DFT results

self-trapped holes (a peroxide at charge +2) in amorphous In-Ga oxide (In:Ga = 1:5), located within a few Å of an O atom contributing to the VBM, whose bonds were originally 1.85 and 1.90 Å to Ga and 2.23 Å to In, ε_F at the CBM, relative to the defect-free host; HISS (remark: a learned potential made the glass; not checked against measurements, and a related check on crystals missed; a single hole may be bound too weakly; one site in one model); E_form, charge state +1 3.22 eV
SiHCl₂/CO-covered δ-Ni₂Si(100) (b < a < c, Ni-terminated, 5.7 CO/nm²), 1.05 nm² surface supercell; rev-vdW-DF2 (remark: this method missed its lab check on clean surfaces; the layer rearranges into a higher form than its reference, and a lower one may exist); ΔE_f (vs. HCl(g), SiH₄(g), H₂(g)) -2.76 eV; E_ads − E_ads(clean surface), positive if weaker 0.61 eV
CH3NC(CH3)NC adsorbed on Co(0001); optB88-vdW//rev-vdW-DF2 (remark: the same calculation in rev-vdW-DF2 missed its lab check); ΔE_f (vs. CH₄(g), NH₃(g), H₂(g)) 4.19 eV
CH₃O adsorbate on Ru(101̄5) predosed with 1.2 dmpd per square nanometre, 1.69 nm² cell, dmpd: 2,4-dimethylpentadienyl; r2SCAN+rVV10//rev-vdW-DF2 (remark: the same calculation in rev-vdW-DF2 missed its lab check on clean surfaces); ΔE_f (vs. CH₄(g), H₂O(g), H₂(g)) 0.08 eV
adsorbed SiH₃ on the silicon-terminated (111) surface of NiSi₂ already bearing 1.7 PF₃ per square nanometer, 1.15 nm² surface supercell; RPBE//rev-vdW-DF2 (remark: the same calculation in rev-vdW-DF2 missed its lab check on clean surfaces; an adsorbed state may be short-lived); ΔE_form (ref. SiH₄(g) and H₂(g)) -0.38 eV; E_ads − E_ads(clean surface), positive if weaker -0.09 eV
CH2OH adsorbed on Mo(321) precovered with 1.8 acac per nm², 1.67 nm² cell, acac: acetylacetonate; optB88-vdW//rev-vdW-DF2 (remark: the same calculation in rev-vdW-DF2 missed its lab check on clean surfaces; the layer has a lower arrangement that the search missed); ΔE_f (vs. CH₄(g), H₂O(g), H₂(g)) 0.35 eV
SiH3SiHSiH3 adsorbed on Si-terminated Mo3Si(110) precovered with 5.9 I per nm², 1.35 nm² cell; r2SCAN+rVV10//rev-vdW-DF2 (remark: the same calculation in rev-vdW-DF2 missed its lab check on clean surfaces; an adsorbate has partly split); ΔE_form (ref. SiH₄(g) and H₂(g)) 0.62 eV; E_ads − E_ads(clean surface), positive if weaker 2.83 eV
RuCl(CO)₂ on Al/Ru-terminated RuAl(110); optB88-vdW//rev-vdW-DF2 (remark: the same calculation in rev-vdW-DF2 missed its lab check); formation energy with Ru(s), CH₄(g), H₂O(g), HCl(g) and H₂(g) as reference species 1.12 eV
Zn on Hf's site near the interface of amorphous HfO2 on amorphous InGaZn4O7, 1.0 Å into the amorphous HfO2 from interface 2, at a site bonded to 7 O, Fermi level at the VBM of amorphous InGaZn4O7, against hcp Zn and hcp Hf; HSE06 (remark: one site in one model; includes a wider rearrangement of the stack; not converged with the cell's size; a hybrid's energy for a metal is a doubtful reference; not checked against measurements); E_form(q = +2) 6.23 eV
a-In-Ga-Zn-O (In:Ga:Zn = 3:2:1) containing an O_i defect, at a site where it rests at charge 0 as a peroxide ion, with O bonded to In at 2.28 Å, In at 2.43 Å, In at 2.49 Å, and O bonded to In at 2.14 Å, In at 2.20 Å, In at 2.43 Å, Fermi level at the conduction band minimum, against ½O2; DD-PBE0 (remark: a learned potential made the glass; not checked against measurements, and a related check on crystals missed; one site in one model); E_form, charge state 0 1.23 eV; E_form, charge state -2 -2.21 eV
Si(CH₃)₂(OC(CH₃)(CHC(CH₃)(O))) on Cu(111); optB88-vdW//rev-vdW-DF2 (remark: the same calculation in rev-vdW-DF2 missed its lab check); formation energy w.r.t. CH₄(g) + H₂O(g) + SiH₄(g) + H₂(g) 4.17 eV
Si-terminated HfSi(210) (lattice constants b < c < a) with adsorbed COH; r2SCAN+rVV10//rev-vdW-DF2 (remark: the same calculation in rev-vdW-DF2 missed its lab check); ΔE_f (vs. CH₄(g), H₂O(g), H₂(g)) 2.02 eV
Mo(NH₃)(PF₃)₃ adsorbed on the Mo/N-terminated (001) surface of β-Mo₂N; RPBE//rev-vdW-DF2 (remark: the same calculation in rev-vdW-DF2 missed its lab check; some starts fell apart, so it may be short-lived); formation energy with Mo(s), HF(g), PH₃(g), NH₃(g) and H₂(g) as reference species -4.33 eV
O replacing As near the interface of Al₂O₃ on As-terminated In₀.₅Ga₀.₅As(001), 9.4 Å into the In0.5Ga0.5As from interface 2, the lower As-terminated (001) face of In0.5Ga0.5As against Al2O3, at a site bonded to 2 Ga + 2 In, Fermi level at the VBM of In0.5Ga0.5As, against O2 molecules and grey As; HSE06 (remark: one site in one model; not checked against measurements); E_form(q = +1) -1.04 eV; E_form(q = 0) -0.17 eV; E_form(q = -1) 0.41 eV
CCF₂ adsorbed on the Rh (100) facet; optB88-vdW//rev-vdW-DF2 (remark: the same calculation in rev-vdW-DF2 missed its lab check); ΔE_f (vs. CH₄(g), HF(g), H₂(g)) 2.92 eV
atomic H adsorbed on Al-terminated θ-CuAl2(001) precovered with 6.8 I per nm², 1.46 nm² cell; optB88-vdW//rev-vdW-DF2 (remark: the same calculation in rev-vdW-DF2 missed its lab check on clean surfaces; the surface itself rearranges); ΔE_f (vs. H₂(g)) -0.11 eV; E_ads − E_ads(clean surface), positive if weaker 0.03 eV
a Ga vacancy near the interface of pseudomorphic In0.5Ga0.5As on InP(001), 5.2 Å into the In0.5Ga0.5As from interface 1, at a site bonded to 4 As, Fermi level at the VBM of In0.5Ga0.5As, against α-Ga; HSE06 (remark: one site in one model; the defect moves or rebonds away from this site; not converged with the cell's size; a hybrid's energy for a metal is a doubtful reference; not checked against measurements); E_form(q = +1) 2.66 eV
vacant Al site close to the coherent, pseudomorphic Al₀.₂₅Ga₀.₇₅N/GaN(0001) interface, 4.2 Å into the Al0.25Ga0.75N from interface 1, the Ga face, (0001), of GaN against Al0.25Ga0.75N, at a site bonded to 4 N, Fermi level at the VBM of GaN, against fcc Al; r2SCAN (remark: one site in one model; not checked against measurements); E_form(q = 0) 9.35 eV; E_form(q = -1) 10.34 eV; E_form(q = -2) 11.71 eV; E_form(q = -3) 13.38 eV
O interstitial in amorphous In-Zn-O (In:Zn = 1:3), at a site where it sits at charge 0 as a peroxide ion, one O bonded to Zn at 1.98, 2.04 and 2.42 Å, the other O to Zn at 1.98 and 2.04 Å, E_F at the CBM, referenced to ½O₂; r2SCAN (remark: a learned potential made the glass; not checked against measurements, and a related check on crystals missed; a single hole may be bound too weakly; one site in one model; includes a lasting rearrangement of the glass); E_form, charge state -1 0.28 eV
adsorbed Al(CH₃)₂ on the aluminum-terminated (110) surface of Al₃Ti already bearing 3.6 N(CH₃)₂ per square nanometer, 1.4 nm² surface supercell; RPBE//rev-vdW-DF2 (remark: the same calculation in rev-vdW-DF2 missed its lab check on clean surfaces; the layer rearranges into a higher form than its reference, and a lower one may exist; an adsorbed state may be short-lived); formation energy E_f with respect to solid aluminum and gaseous CH₄ and H₂ 1.96 eV; E_ads − E_ads(clean surface), positive if weaker 0.91 eV
an O vacancy near the interface of amorphous ZrO2 on amorphous Al2O3, 0.1 Å into the amorphous Al2O3 from interface 1, at a site bonded to 2 Al + 1 Zr, Fermi level at the VBM of amorphous ZrO2, against O2 molecules; HSE06 (remark: one site in one model; includes a wider rearrangement of the stack; not converged with the cell's size; a lower structure may be missing; not checked against measurements); E_form(q = +2) -1.78 eV
Cl interstitial in amorphous In-Zn-O (In:Zn = 2:1), where at net charge -1 it sits as a chloride ion forming a 2.51 Å Cl–Zn bond plus 2.63 Å and 2.71 Å Cl–In bonds, electron chemical potential at the CBM, referred to (1/2)Cl₂; HSE06 (remark: a learned potential made the glass; not checked against measurements; one site in one model); E_form, charge state -1 -0.38 eV
atomic H on Si-terminated IrSi(011) (b < a < c setting) with 5.1 Cl per nm² preadsorbed, 1.57 nm² surface supercell; rev-vdW-DF2 (remark: this method missed its lab check on clean surfaces); ΔE_f (vs. H₂(g)) -0.55 eV; E_ads − E_ads(clean surface), positive if weaker -0.19 eV
a Si vacancy near the interface of Al2O3 on Si(001), 1.8 Å into the Si from interface 2, the lower (001) face of Si against Al2O3, at a site bonded to 4 Si, Fermi level at the VBM of Si, against Si; HISS (remark: one site in one model; the defect moves or rebonds away from this site; includes a wider rearrangement of the stack; not checked against measurements); E_form(q = 0) 1.89 eV